Computed values

At the r2SCAN+U level, Na3Cu(CO3)(PO4) in P2_1/m, no. 11 shows a minimum C–O interatomic distance of 1.27 angstrom, a minimum P–O interatomic distance of 1.52 angstrom, a minimum Cu–O interatomic distance of 1.94 angstrom and a minimum Na–O interatomic distance of 2.24 angstrom.